DFT results

At the DFT-HSE06 level, the chalcopyrite CuAlTe2(110)/B3 AlSb(110) heterojunction shows a barrier height for holes going from the film to the substrate of -0.28 eV. According to DFT-r2SCAN, RhTe2/6H-SiC(000-1) has an interfacial energy γ of 0.88 J/m^2. According to r²SCAN+rVV10 with HSE06 band edges, P63mc CdBr2(0001) [4H polytype] on F-43m BN(110) has a barrier height for holes going from the film to the substrate of -0.05 eV and a barrier height for electrons going from the substrate to the film of -1.95 eV. According to r²SCAN+rVV10, tetragonal ZrS(001) on orthorhombic ZrGe2(001) has a separation work of 1.20 J/m^2, a minimum distance across the interface d_min of 2.54 Å and a contact potential difference of -0.90 eV. According to a dielectric-dependent hybrid with spin–orbit coupling, β-In0.25Ga1.75O3/β-Al1.25In0.5Ga0.25O3 on β-Al1.25In0.5Ga0.25O3(001) (remark: this method failed a lab check: barrier for holes) has a barrier height for holes going from the first layer to the second layer of 0.191 eV. At the r²SCAN+rVV10 level, triclinic HfZrO4(001) on fcc Cu(100) (remark: this method missed its lab check) shows an out-of-plane electronic dielectric constant of the film of 4.52. At the r²SCAN+rVV10 with HSE06 band edges level, Ir(001) on CaWO4(112) (scheelite structure) shows a Schottky barrier to the conduction band of 1.96 eV. According to r²SCAN+rVV10 with HSE06 band edges, the trigonal Si3N4(10-10)/cubic Na2S(110) heterojunction has a barrier height for holes going from the film to the substrate of -0.55 eV and a barrier height for electrons going from the substrate to the film of 2.01 eV.